First-principles data

formula & space group & case & functional & remark & result \\
\hline
CoNi2Cu & R-3m & (11-20) surface, 4.9 Å film & PBEsol+SOC & - & mean density of states in a window of roughly ±0.2 eV centred on E$_F$ 1.193 states/eV per atom; largest atomic spin magnetic moment 1.907 μ_B; largest single-atom μ$_{orb}$ (magnitude) 0.084 μ_B \\
U$_2$Pd$_2$Sn(100) surface & P4/mbm & 3.7 Å thin film & GAM & - & net magnetization 1.26 μB/atom \\
Fe2Co7Si3 & Immm & - & DFT (PBEsol) & - & bulk modulus K 228 GPa \\
GaAl3As2Sb2 & P3m1 & (11-20) surface, 6.3 Å film & MS1 & - & electron affinity χ 4.43 eV \\
ScAgTe$_2$ & P$\bar{3}$m1 & tellurium-site selenium, with 5.56% selenium & HSE06 hybrid DFT & - & calculated max. energy gap near E$_F$ 0.951 eV; calculated gap between the highest occupied and lowest unoccupied levels 0.951 eV \\
aluminum orthoarsenate (AlAsO$_4$) & Cmmm & - & DFT (PBEsol) & without LO-TO splitting & highest phonon wavenumber at q = 0 (without LO–TO splitting) 822 1/cm \\
Mg$_2$Pd$_3$Sn$_3$(10$\bar{1}$1) surface & P6$_3$/mcm & 10.9 Å thin film & r2SCAN meta-GGA & - & calculated energy gap 0.00 eV \\
Y$_6$As$_2$PTe$_3$ & P$\bar{1}$ & neutral yttrium vacancy (next to 2 As, 1 P and 3 Te), calculated in a cell of 36 atoms & r²SCAN+D3(BJ) & - & mean density of states in a window of roughly ±0.4 eV centred on E$_F$ 0.304 states/eV per atom \\